Computed values

The band of the Si-H stretch of SiH bonded to three Si (3 modes per cell) at the reacting site after the step Si-H* + Hf(OMe)4 → Si-Hf(OMe)3* + MeOH on (2×1)-reconstructed Si(100) surface with each dimer atom capped by a single H (1.2 nm² supercell) was studied in r2SCAN+rVV10 (remark: not checked against measurements; the product may have lower forms), where its integrated IR absorption intensity per cell, polarised along the surface normal equals 53 km/mol.
Within r2SCAN on HSE06 geometries, the Mg_Ga-Mg_Ga associate in cubic GaP (charge -1, spin 1/2, about C2v symmetry, nucleus: P with 4 Ga at 2.36 to 2.37 Å, 7.71 Å from the atom with the most spin, mean of 2 alike) (remark: probably depends on the cell's size) is found to have a Voronoi spin population of the atom of 0.025 electrons.
The point defect Be_In in cubic ordered In0.25Al0.75P in P-43m (ordered alloy) was studied in r²SCAN, where its beryllium Bader net charge at a total defect charge of -1 equals 1.61 e.
Within r²SCAN, an O atom (of a hydroxyl; neighbours Zn at 2.16 Å (which has 4 O), Zn at 2.19 Å (4 O), Zn at 2.19 Å (4 O); H at 0.974 Å; 0.97 Å from the defect) at interstitial H (charge -1; as a hydroxyl; nearest metals Zn at 2.3 Å, Zn at 2.5 Å, Zn at 2.8 Å, Zn at 3.0 Å and Zn at 3.4 Å) in amorphous ternary oxide containing gallium and zinc in a mole ratio of 1 to 5 (remark: such values missed their lab check; a learned potential made the glass; metals trap two of the electrons, and in HSE06 such forms are almost never as stable as charge +1; includes a lasting rearrangement of the glass) is found to have a ¹⁷O QCC (C_Q) of -5.52 MHz and an asymmetry parameter of the nuclear quadrupole interaction of 0.33.
The reaction O-SiH2(NEt2)* + H2O2 → O-SiH2(OOH)* + HNEt2 (co-reactant's ligand exchange; following O-H* + SiH2(NEt2)2 → O-SiH2(NEt2)* + HNEt2; the grafted Si is bonded to one O of the surface) on α-cristobalite SiO2(101) at a hydroxyl coverage of 4.9 nm⁻² (one OH per silanol Si) (1.63 nm² surface cell) was studied in HSE06-D3(BJ)//r2SCAN+rVV10 (remark: other bonds change too), where its calculated post-reaction bandgap of the thin slab with surface states included and any volatile product desorbed equals 7.14 eV, its slab HOMO energy vs. vacuum after reaction (any gas-phase product removed) equals -8.51 eV and its vacuum-aligned lowest empty level of the slab after reaction and purge of any gaseous product equals -1.38 eV.
Within PBEsol ΔSCF on r2SCAN+rVV10 geometries, a Si atom (in C2H6ClSi; bonded to 2 C and Cl, and to Ti of the surface) of reacted SiMe2Cl2 (split into C2H6ClSi (on Ti) and Cl (on Ti)) on bare, unpassivated (100) TiN (surface coverage 0.86 nm⁻²) (remark: not checked against measurements; other products may be lower) is found to have a core-level Si 2p3/2 binding-energy shift (relative to Si bonded to 2 C and 2 Cl in gaseous SiMe2Cl2, after adding the adsorbate-free surface's work function) of -4.92 eV.
Within HSE06 on r2SCAN geometries, MgZnO2 (Pmc21) with 6.25% of the Mg sites occupied by Si (1.3×10²¹ cm⁻³) (ordered alloy supercell, periodic charge-neutral doping, pristine r2SCAN lattice constants, SOC not included) (remark: not checked against measurements) is found to have an electron–dopant scattering potential (rms matrix element × cell volume) for states 0.74 Å⁻¹ apart and 1.26 eV from the band edge of 68 eV Å³.
the gas-phase proton-transfer reaction WCl4F + HF → WCl3F2 + HCl was studied in ωB97M-V//ωB97X-D3(BJ) (remark: this method missed its lab check on activation energies; strong spin-orbit coupling is left out), where its enthalpy of the doublet transition state relative to the separated reactants at 298 K equals -4.6 kJ/mol.
An O atom (bonded to 1 In, 1 Ga and 1 Zn; 3.50 Å from the defect) at an O vacancy (charge 0; the missing O was bonded to 1 In, 2 Ga and 1 Zn; nearest metals In at 1.6 Å, Ga at 1.6 Å, Ga at 2.7 Å, Zn at 3.1 Å and Ga at 3.2 Å) in amorphous 3:2:1 indium-gallium-zinc oxide was studied in LAK on r2SCAN geometries (remark: such values missed their lab check; a learned potential made the glass; the structure isn't a minimum in HSE06; the sign means little, as η is near 1), where its ¹⁷O QCC (C_Q) equals -4.06 MHz.
the reaction Sc(cyclo[CCHCHCHCH])(Me-amd)(Cp)* → Sc(Me-amd)(Cp)* + cyclo[CCHCHCHCH]* on Al/Sc-terminated Al3Sc(111) (Me-amd: N,N'-dimethylacetamidinate) was studied in harmonic transition-state theory on r2SCAN+rVV10//rev-vdW-DF2 (remark: the same calculation in rev-vdW-DF2 missed its lab check on barriers; an adsorbate's ring lies on the surface, and has nearly left its metal), where its log10(kf/s⁻¹) at 200 °C equals 6.8, its log10(kf/s⁻¹) at 300 °C equals 7.7 and its log10(kf/s⁻¹) at 400 °C equals 8.4.
Within ωB97M-V/SMD//B3LYP-D4 with 12 explicit outer waters, the aqueous species Cu(NH3)4(H2O)³⁺ (SPY-5, singlet) is found to have a total charge on the outer waters from IAO population analysis of 0.57 e.
The H_i-F_i associate in bixbyite In2O3 (spin magnetic moments of 1 and 0 μB in charge states +1 and 0, respectively) was studied in DD-r2SCAN + one-dimensional multiphonon theory with HSE06 coupling (remark: other routes probably dominate; such values missed their lab check badly, and real capture can be far faster), where its electron-capture cross section of the +1 charge state at room temperature, direct multiphonon process equals 1.4e-20 cm².